DFT results

Calculations on a neutral vacant platinum site in hexagonal BaPtSb (space group P6̄m2) (24-atom cell, from the pure elements) with PET-OMat-S (machine-learned potential) yield a formation enthalpy of 0.94 eV.
With GFN1-xTB (tight binding), we obtain for hexagonal NbWS₄ (space group P6̄m2) (remark: doubtful: the average over energy may be far from the value at the Fermi level itself, and can even change the other way) a DOS within ~0.4 eV of E_F of 0.490 states/eV per atom.
Calculations on the (100) face of tetragonal ordered Sn₀.₅Ge₀.₅O₂ (space group P4̄2₁m) (4.6 Å film) with PBEsol yield a calculated smallest direct gap of 2.415 eV.
Calculations on a nanosheet of rhombohedral MnBiSbTe₄ (space group R3m) (2 layers) with SCAN yield a maximum site-projected spin moment of 4.309 Bohr magnetons.
Calculations on the (100) face of orthorhombic titanium orthosilicate (space group Cmmm) (12.6 Å film) with PBEsol+U yield a calculated bandgap of 1.80 eV.
Calculations on tetragonal ordered Hf₀.₂₅Zr₀.₇₅O₂ (space group P4̄2m) with HSEsol yield a calculated widest DOS gap near the Fermi level E_F of 5.744 eV and a calculated gap between the highest occupied and lowest unoccupied levels of 5.744 eV.
With HSE06, we obtain for a nanosheet of trigonal HfSSe (space group P3m1) (2 layers) (remark: doubtful) an electron affinity of 4.80 eV.
With PBEsol, we obtain for the (112̄0) face of 3R-YCuO₂ (3.5 Å film) an electron affinity of 2.34 eV.
With HSE06@PBE, we obtain for Si6ON7 (space group P1) (close pair) a calculated widest DOS gap near the Fermi level E_F of 3.385 eV and a calculated gap between the highest occupied and lowest unoccupied levels of 3.385 eV.
Calculations on phosphorus incorporated on the sulfur sublattice in monoclinic Pt₃S₂Se₄ (space group C2/m) (1 in 6) with PET-OMat-S (machine-learned potential) (remark: doubtful: it includes the strain energy of another functional's geometry) yield a substitutional energy of 0.22 eV.
With PBE0, we obtain for a neutral vacant cesium site in trigonal Cs₂LiGaF₆ (space group P3̄m1) (30-atom cell) a calculated gap between the highest occupied and lowest unoccupied levels of 0.000 eV, a total spin magnetic moment of the cell of 1 Bohr magnetons and a maximum site-projected spin moment of 0.075 Bohr magnetons.
With PET-OMat-S (machine-learned potential), we obtain for tetragonal ordered Pt₂Si₀.₂₅Ge₀.₇₅ (space group I4/mmm) a volume per atom of 16.8 Å3/atom.
Calculations on boron incorporated on the carbon sublattice (site 5 of 6) in trigonal GeSi₅C₆ (space group P3m1) (1 in 24) with PBEsol yield a substitutional energy of 1.98 eV.
Calculations on Si substituting for N in AcN (space group P63mc) (5.56% Si) with r²SCAN yield an a-axis lattice constant of 4.312 angstrom, a c lattice constant of 6.353 angstrom, an average distance from the impurity site to the 4 nearest atoms of 2.947 angstrom and a relative change in volume per atom of 2.505 %.
With WC, we obtain for a neutral vacant carbon site (site 2 of 3) in 6H-silicon carbide (48-atom cell, Si-rich) (remark: doubtful: it includes the strain energy of another functional's geometry) a formation enthalpy of 3.44 eV.
With r²SCAN, we obtain for orthorhombic PtNiGe₂ (space group Pmn2₁) a DOS within ~0.4 eV of E_F of 0.321 states/eV per atom.
With MACE-MPA-0 (machine-learned potential), we obtain for the (010) face of monoclinic Ni₃Sn₃Bi (space group Cm) (4.1 Å film) a surface energy σ of 0.75 J m⁻².
With MACE-MPA-0 (machine-learned potential), we obtain for orthorhombic ordered W₀.₂₅Mo₀.₇₅C (space group Imm2) a volume per atom of 10.3 Å3/atom.
With PBE, we obtain for the (111) surface of Sn (space group Fm-3m) (8.4 Å film) an average nearest-neighbor distance of 3.209 angstrom, a film thickness (nucleus to nucleus) of 5.070 angstrom and a shortest interatomic distance of 3.209 angstrom.
With PBE, we obtain for a neutral cobalt interstitial in tetragonal cobalt disilicide (space group I4/mmm) (under -1.2% of biaxial strain in the (001) plane, 24-atom cell) a largest host-atom relaxation distance of 0.095 angstrom.
Calculations on Sb2STe2 (space group C2/m) with PBE yield a volume per atom of 32.4 Å3/atom.
Calculations on ε-indium(III) sulfide with PBEsol yield a formation enthalpy of -0.59 eV atom⁻¹. In experiments on In2S3 (I41/amd), the formation enthalpy is -355.8 kJ/mol, or -0.7375 eV/atom (298 K).
With LDA (VWN), we obtain for a nanosheet of rhombohedral InSbSTe₂ (space group R3m) (1 layer) a calculated bandgap of 0.35 eV.
Calculations on gallium incorporated on the silicon sublattice (next to 1 Si and 3 Sn) in trigonal ordered Sn₀.₅Ge₀.₂₅Si₀.₂₅ (space group P3m1) (12.5% Ga) with PBEsol yield an a-axis lattice constant of 4.246 angstrom, a c lattice constant of 14.21 angstrom, an average distance from the impurity site to the 4 nearest atoms of 2.542 angstrom and a relative change in volume per atom of 0.284 %.